Simulation summary

Crystal; Space group; System; Method; Position of the highest filled 4f level by r2SCAN+U [eV]; Position of the lowest empty 4f level by r2SCAN+U [eV]
tetragonal KNaPrNbO5; P4/nmm; U: 5, valence: 3; r²SCAN+U, with Pr³⁺ and U = 5 eV; -1.2; 4.7